Computed values

Heusler Co2FeGe in Fm-3m was studied in OFR2, where its DOS near E$_F$ (about ±0.4 eV) equals 0.868 states/eV per atom, its spin polarisation near the Fermi level equals -59.30 % and its highest spin magnetic moment among all atomic sites equals 2.937 Bohr magnetons.
Within HSE06, Bi substituting for Sn in RhSn2 in Fm-3m (1 in 16) is found to have a DOS near E$_F$ (about ±0.4 eV) of 0.293 states/eV per atom.
SnPd15Te16 in P-3m1 was studied in HSEsol, where its DOS near E$_F$ (about ±0.4 eV) equals 0.439 states/eV per atom.
Within v2-sregTM, Ca2Ag2AlGa5 in Amm2 is found to have a DOS near E$_F$ (about ±0.4 eV) of 0.350 states/eV per atom.
P-site Sn in NaCl-type InP (1 in 27) was studied in HSE06 (remark: doubtful), where its DOS near E$_F$ (about ±0.4 eV) equals 0.318 states/eV per atom.
Within HSE06, Cd substituting for Pd (site 2 of 3) in Pd3Cu3In2 in Pmmm (1 in 12) is found to have a DOS near E$_F$ (about ±0.4 eV) of 0.293 states/eV per atom.
A neutral Ag antisite on the As site in cubic Ag$_3$AsSe$_4$ in P-43m, No. 215 (32-atom cell) was studied in r2SCAN+rVV10, where its DOS near E$_F$ (about ±0.4 eV) equals 0.500 states/eV per atom.
Au-site Pd (next to 7 Ag, 3 Au and 2 Sn) in monoclinic Ag$_5$Au$_5$Sn$_2$ in C2/m, No. 12 (1 in 15) was studied in HSE12s, where its DOS near E$_F$ (about ±0.4 eV) equals 0.251 states/eV per atom.
Within r²SCAN, S-site N (site 2 of 6) in trigonal Mo$_3$S$_6$Se$_2$Sn in P3m1, No. 156 (1 in 18) is found to have a DOS near E$_F$ (about ±0.4 eV) of 0.093 states/eV per atom.
orthorhombic MoNi$_3$Ru$_4$ in Pmm2, No. 25 was studied in HSE06, where its DOS near E$_F$ (about ±0.4 eV) equals 0.724 states/eV per atom.
Within HSE06, Ti4TaC4 in I4/m is found to have a DOS near E$_F$ (about ±0.4 eV) of 0.289 states/eV per atom.
orthorhombic Fe$_2$Ir$_3$Ni$_2$ in Cmcm, No. 63 was studied in GGA-PBEsol, where its DOS near E$_F$ (about ±0.4 eV) equals 1.059 states/eV per atom, its spin polarisation near the Fermi level equals 8.43 %, its arithmetic mean of the Voigt and Reuss shear moduli equals 146.3 GPa, its polycrystalline Young's modulus (Hill) equals 370.9 GPa, its highest spin magnetic moment among all atomic sites equals 2.473 Bohr magnetons and its ΔE$_{mix}$ vs. I4/mmm Ir$_3$Ni$_4$ and I4/mmm Ir$_3$Fe$_4$ equals -54.14 meV per atom.
4Hb-TaSe2 in P63/mmc was studied in optB88-vdW, where its DOS near E$_F$ (about ±0.4 eV) equals 0.554 states/eV per atom.
Within r2SCAN+rVV10, monoclinic Mo$_2$Se$_7$TeTi$_2$ in Pm, No. 6 is found to have a DOS near E$_F$ (about ±0.4 eV) of 0.571 states/eV per atom.
Within MS-PBEl, Ba-site Ca in rhombohedral BaLaTe$_2$ in R3m, No. 160 (1 in 7) is found to have a DOS near E$_F$ (about ±0.4 eV) of 0.513 states/eV per atom.
A neutral C interstitial in orthorhombic Ta$_3$W$_{13}$ in Amm2, No. 38 (32-atom cell) was studied in r2SCAN+SOC, where its DOS near E$_F$ (about ±0.4 eV) equals 0.353 states/eV per atom.